According to r²SCAN with HSE06 band edges, a carbon atom occupying an aluminum lattice site in rhombohedral LaAlO3 (remark: such peaks were too low in GaN; this method missed its lab check on levels) has a PL band maximum ħω_max for radiative capture of a VBM hole in charge state 0 of 2.11 eV.
According to r²SCAN+rVV10, an unsupported 10-cation-layer (101) slab cleaved from ferroelectric o-Hf0.5Zr0.5O2 (Pca21) (polar c axis, layer-by-layer Hf/Zr ordering, no adsorbates) (remark: not checked against measurements) has a separation of cation layers 1 and 2 (layer 1 at the face with positive polarization charge) of 1.347 Å, a separation of cation layers 2 and 3 (layer 1 at the face with positive polarization charge) of 2.060 Å, a separation of cation layers 3 and 4 (layer 1 at the face with positive polarization charge) of 1.716 Å, a separation of cation layers 4 and 5 (layer 1 at the face with positive polarization charge) of 1.852 Å, a separation of cation layers 5 and 6 (layer 1 at the face with positive polarization charge) of 1.834 Å and a separation of cation layers 6 and 7 (layer 1 at the face with positive polarization charge) of 1.822 Å.